Computed values

formula & space group & functional & result \\
\hline
copper iron scandium oxide (CuFeSc2O6) & Amm2, #38 & r2SCAN+U & ρ 4.59 g/cc; energy above the lowest-energy combination of other phases 86 meV/atom \\
NiPSb & Cc, #9 & r²SCAN & ρ 6.19 g/cc; energy above the lowest-energy combination of other phases 169 meV/atom; cohesive energy 3.68 eV/atom \\
Ti2MnFeRuCu & P4/nmm & r²SCAN & ρ 7.57 g/cc; energy above the lowest-energy combination of other phases 33 meV/atom; cohesive energy 4.94 eV/atom; DOS at EF 0.45 per eV per atom \\
rubidium nitride (RbN) & Immm, #71 & r2SCAN+rVV10 & ρ 3.36 g/cc; energy above the lowest-energy combination of other phases 58 meV/atom; cohesive energy 2.94 eV/atom \\
Cu4OI2 & Cmme & r2SCAN+rVV10 & ρ 5.92 g/cc; energy above the lowest-energy combination of other phases 73 meV/atom; cohesive energy 3.45 eV/atom \\
Cu2Be2O5 & Pm & r²SCAN & ρ 4.46 g/cc; energy above the lowest-energy combination of other phases 61 meV/atom; cohesive energy 4.90 eV/atom; DOS at EF 0.08 per eV per atom \\
Fe5NiRh3Ga intermetallic & Amm2, #38 & r²SCAN & ρ 9.31 g/cc; energy above the lowest-energy combination of other phases 47 meV/atom; cohesive energy 4.97 eV/atom; DOS at EF 0.82 per eV per atom \\
manganese silicide (Mn8Si) & P21/m, #11 & r²SCAN & ρ 6.45 g/cc; energy above the lowest-energy combination of other phases 28 meV/atom; cohesive energy 3.49 eV/atom; DOS at EF 0.51 per eV per atom \\